{"formula": "Ti4C2BiS", "sg": "P-6m2", "xc": "DFT (r2SCAN)", "incompressibility [GPa]": 146}
{"formula": "MoMnRhGe", "sg": "F4̄3m, cubic", "xc": "DFT (r2SCAN)", "J_s [T]": 0.44, "electron spin polarisation at ε_F [%]": 82}
{"formula": "Sr₂Ca₂Pd₁₅", "sg": "R3̄m, rhombohedral", "xc": "DFT (r2SCAN)", "NN Pd–Pd separation [Å]": 2.67, "Ca–Pd nearest-neighbor distance [Å]": 2.81, "Sr–Pd nearest-neighbor distance [Å]": 3.22}
{"formula": "GdAlO₃", "sg": "Imma, orthorhombic", "xc": "DFT (r2SCAN)", "average Bader volume of Gd [Å^3]": 13.6, "average Bader volume of Al [Å^3]": 3.0, "average Bader volume of O [Å^3]": 11.6}
{"formula": "Mg₅Pd₄Cu", "sg": "P4/mmm, tetragonal", "xc": "DFT (r2SCAN)", "E_form [eV per atom]": -0.59}
{"formula": "RbTbSeS", "sg": "R3m, rhombohedral", "xc": "r²SCAN+rVV10", "electron DOS mass m_de [m₀]": 1.3, "effective density of states in the conduction band at 300 K [per cm³]": 3.9e+19, "gap to the next-higher conduction band [eV]": 2.51, "hole effective mass m_h* [m₀]": 0.79, "m*_DOS,h [m₀]": 1.6, "VB effective density of states at 300 K [per cm³]": 5.2e+19}
{"formula": "SmRh₃", "sg": "P6₃/mmc, hexagonal", "xc": "DFT (r2SCAN)", "unscreened intraband plasma energy [eV]": 3.73, "minimum unscreened plasma energy over polarizations [eV]": 3.38, "lowest-energy plasmon [eV]": 10.09, "−ε_1/ε_2 at 633 nm": 0.37, "solar absorptance of an opaque sample [%]": 33, "visible light transmittance of a 10 nm film [%]": 17}
{"formula": "YbBO₂(OH)", "sg": "P2₁/c, monoclinic", "xc": "DFT (r2SCAN)", "Bader partial charge averaged over Yb sites [e]": 1.67, "Bader partial charge averaged over H sites [e]": 0.63, "Bader partial charge averaged over B sites [e]": 2.40, "Bader partial charge averaged over O sites [e]": -1.57}
{"formula": "C₉H₈O₂S", "sg": "P2₁, monoclinic", "xc": "r²SCAN+rVV10", "calculated E_gap [eV]": 3.54}
{"formula": "DyMgSn", "sg": "I4/mmm, tetragonal", "xc": "DFT (r2SCAN)", "incompressibility [GPa]": 62}
{"formula": "Ba₂Ca₆Mg", "sg": "C2/m, monoclinic", "xc": "DFT (r2SCAN)", "electron occupation of the 5p subshell per barium atom": 6.0, "mean energy of the filled barium 5p states measured from the Fermi level [eV]": -14.31}
{"formula": "BaSrPdCu", "sg": "R3m, rhombohedral", "xc": "r²SCAN+rVV10", "average Bader volume of Ba [Å^3]": 40.3, "average Bader volume of Sr [Å^3]": 40.8, "average Bader volume of Pd [Å^3]": 31.1, "average Bader volume of Cu [Å^3]": 22.9}
{"formula": "Na3Mn2InS6", "sg": "P-1", "xc": "DFT (r2SCAN)", "electron effective mass m* [m₀]": 2.10}
{"formula": "NaCdPSe₄", "sg": "I4̄, tetragonal", "xc": "r²SCAN+rVV10", "P–Se nearest-neighbor distance [Å]": 2.21, "Cd–Se nearest-neighbor distance [Å]": 2.64, "Na–Se nearest-neighbor distance [Å]": 2.82}
{"formula": "CaRh₂GeSi", "sg": "I4mm, tetragonal", "xc": "DFT (r2SCAN)", "electron occupation of the 3p subshell per silicon atom": 2.9, "mean energy of the filled silicon 3p states measured from the Fermi level [eV]": -3.85}
{"formula": "RaUAs2", "sg": "R-3m", "xc": "r²SCAN+rVV10", "J_s [T]": 0.18, "electron spin polarisation at ε_F [%]": 99}